DFT results

Compound; Space group; Case; Functional; Result
Sn2CoFe; P6/mmm; +1.2% (0001) biaxial strain; DFT (PBE); "electronic DOS in a window of about ±0.4 eV centered on the Fermi energy 0.856 states/eV per atom; near-EF spin polarization -11.25 %; largest local spin magnetic moment μ_spin 2.033 μB; E_strained − E_unstrained 3.965 meV per atom; ⟨σ∥⟩ (tension positive) 2.978 GPa"
KNi2In9; P6/mmm; -2% biaxial strain in the (11-20) plane; DFT (PBEsol); "electronic DOS in a window of about ±0.4 eV centered on the Fermi energy 0.351 states/eV per atom; E_strained − E_unstrained 5.550 meV per atom; ⟨σ∥⟩ (tension positive) -1.781 GPa"